DFT results

Ti transport along the Σ7 symmetric tilt grain boundary of fcc Al (boundary plane (321), tilt axis [-111]) | r2SCAN meta-GGA (remark: this method missed its lab check; metastable, as the host can rebuild around the defect) | energy of substitutional Ti paired with an Al-site vacancy, relative to the lowest-energy Ti state there 0.30 eV